Simulation summary

formula  symmetry  functional  result
BaScAuTe3  P21/m  GGA-PBEsol  VRH shear modulus G 15.41 GPa; aggregate Young's modulus Y (VRH) 40.54 GPa; Hill-averaged Poisson ratio 0.316; longitudinal wave velocity of the polycrystalline aggregate 2.832 km/s; v_t (polycrystal) 1.470 km/s; elastic-constant Debye temperature T_D 158.4 K
InAl2P2Sb  I-4m2  PET-OMAD-S (machine-learned potential)  VRH shear modulus G 31.45 GPa; aggregate Young's modulus Y (VRH) 81.24 GPa; elastic tensor component C11 113.6 GPa; elastic tensor component C12 30.16 GPa; elastic tensor component C13 51.23 GPa; elastic tensor component C33 92.48 GPa
Ta4Nb4HfTiC10  P2/m  MACE-MPA-0 (machine-learned potential)  VRH shear modulus G 200.5 GPa; aggregate Young's modulus Y (VRH) 501.7 GPa; maximum phonon frequency at Γ (simulation cell) 695.1 cm^-1; excess enthalpy over a mechanical mixture of R-3m Ta2Nb2TiC5 and R-3m Ta2Nb2HfC5 0.794 meV/atom; Hill-averaged Poisson ratio 0.251; longitudinal wave velocity of the polycrystalline aggregate 7.547 km/s
Ta5Mn  Cmmm  PET-OMat-S (machine-learned potential)  VRH shear modulus G 49.40 GPa; aggregate Young's modulus Y (VRH) 136.7 GPa; maximum phonon frequency at Γ (simulation cell) 220.6 cm^-1; Hill-averaged Poisson ratio 0.384; longitudinal wave velocity of the polycrystalline aggregate 4.099 km/s; v_t (polycrystal) 1.780 km/s